According to LDA + Landauer transport, Co occupying Ni sites at a symmetric tilt boundary in CsCl-type NiAl (Σ = 5, boundary plane (310), tilt axis [001]) (solute concentration per unit boundary area: 1.29 nm⁻²) (remark: the same calculation in r2SCAN missed its lab check on pure metals' clean boundaries; the solute hardly binds there; the solute's site lies off the boundary plane; what a magnetic solute adds depends strongly on the functional; the functionals differ on the solute's moment; may not be converged; its magnetic state is unsure) has a specific resistance of one spin channel alone (spin up) of 1.21 fΩ m² and a specific resistance of one spin channel alone (spin down) of 1.21 fΩ m².
At the HSE06 + Boltzmann transport with a constant mean free path level, NiPdTe (Pnma) (r2SCAN structure, axes b < c < a) (remark: the same calculation in r2SCAN missed its lab check) shows an ordinary weak-field Hall coefficient at 295 K (negative if electron-like) (field along a) of -3.54 ×10⁻¹⁰ m³/C, an ordinary weak-field Hall coefficient at 295 K (negative if electron-like) (field along b) of -7.22 ×10⁻¹⁰ m³/C, an ordinary weak-field Hall coefficient at 295 K (negative if electron-like) (field along c) of 1.08 ×10⁻¹⁰ m³/C and an ordinary weak-field Hall coefficient at 295 K (negative if electron-like) (averaged over directions) of -3.23 ×10⁻¹⁰ m³/C.
According to ωB97M-V//PBE0-D3(BJ), the gas-phase reaction PtCl2(CO)2 → PtCl2(CO) + CO (remark: not checked against measurements) has a reaction enthalpy at 298 K of 163.7 kJ/mol.
According to transition-state theory on r2SCAN+rVV10, the reaction [C7H5O]* + HfCp(NMe2)3 → NMe2* + [C7H5O]Hf(C5H5)(NMe2)2* (HfCp(NMe2)3 = (cyclopentadienyl)tris(dimethylamido)hafnium) at a full inhibitor layer of benzaldehyde (bound by benzaldehyde → C7H5O* + ½ H2; 2.0 per nm²) on W (110), bare (1.48 nm² periodic slab, gas held at 10 Pa) (remark: not checked against measurements; with estimated vibrations) has a log10 of the prefactor of the reaction from the adsorbed state in s⁻¹ (250 °C) of 8.2 and a log10 of the rate constant of the reaction from the adsorbed state in s⁻¹ (250 °C) of -6.9.
At the r2SCAN+rVV10//rev-vdW-DF2 level, CpH adsorbed on Si-terminated HfSi(210) (axes b < c < a) (remark: the same calculation in rev-vdW-DF2 missed its lab check on binding energies) shows a harmonic free energy of adsorption at 10 Pa (200 °C) of 0.11 eV, a harmonic free energy of adsorption at 10 Pa (300 °C) of 0.38 eV and a harmonic free energy of adsorption at 10 Pa (400 °C) of 0.65 eV.
According to optB88-vdW//rev-vdW-DF2, H-adatom-covered hexagonal MoSi2(10-11) (Si-terminated) (1.07 nm² surface supercell) (remark: not checked against measurements; lies above a mixture of thinner and denser layers in rev-vdW-DF2) has a mean formation energy per adsorbate (9.4 per nm², against H2(g)) of -0.23 eV.
According to ωB97M-V//ωB97X-D3(BJ), the formation of the WO2⁺/I⁻ ion pair in electron collisions with free WO2I molecules (remark: not checked against measurements) has a thermochemical threshold energy at 0 K of 9.24 eV.
According to r2SCAN, a complex of an oxygen interstitial and the hydrogen interstitial in monoclinic InGaZnO4 (P2/m) (Ga and Zn ordered in rows, charge -1, C1 but nearly Cs symmetry, local vibrational mode: the 3rd highest of 4 found about its light atoms) (remark: its lab check passed, but had no case like this; the defect has a further local mode, which wasn't calculated) has a harmonic wavenumber of 811 cm-1 and a harmonic wavenumber (¹⁸O in place of ¹⁶O at the defect's O) of 804 cm-1.